Computed values

- HfMoZr4N6 in Pm, No. 6: HSE06 computed band gap 0.00 eV
- ScSb3S6 in P2_1/m, No. 11, P_S center (site 4 of 6), on 1 of 24 sublattice sites: HSE06+D3(BJ) computed widest gap near the Fermi level 0.978 eV, computed gap between filled and empty levels 0.000 eV
- BaNiO3 in P63mc, Ag substituting for Ni, 1 in 6: PBEsol lattice constant a 5.600 Å, lattice constant c 4.910 Å, mean distance from the doped site to its 6 nearest neighbours 2.078 Å, change in volume per atom 2.920 %
- WRuCu2Al6 in C2, No. 5: HSEsol density of states within about 0.4 eV of the Fermi level 0.351 states/eV per atom
- Co7Pd2Ni in P3m1: PBEsol lattice constant a 2.547 Å, lattice constant c 20.31 Å
- Mn9Si2Ge in P-3m1, No. 164: r2SCAN energy of formation -0.13 eV per atom
- SrCuBi in P-6m2, No. 187: OFR2 (remark: doubtful: it includes the strain energy of another functional's geometry) energy of formation -0.56 eV per atom
- NiCu5 in C2/m, (100) surface, 7.5 Å film: LDA density of states within about 0.2 eV of the Fermi level 0.474 states/eV per atom
- ε1-Cu3Ge in Pmmn, No. 59: PET-OMat-S (machine-learned potential) energy of formation -0.01 eV per atom
- MnIr3 in P6_3/mmc, No. 194: WC (remark: not the ground state) density of states within about 0.4 eV of the Fermi level 1.057 states/eV per atom, spin polarisation near the Fermi level 47.61 %, largest spin moment on one atom 2.236 μB
- Sn4TeS7 in P3m1, sheet, 2 layers: r2SCAN+D3(BJ) computed band gap 0.86 eV
- TaW4MoN6 in P3m1, No. 156, V_W^{×} center (site 3 of 4), simulation box of 48 atoms: r2SCAN mean outward shift of the defect site's first shell of neighbours -0.030 Å, largest shift of a host atom 0.193 Å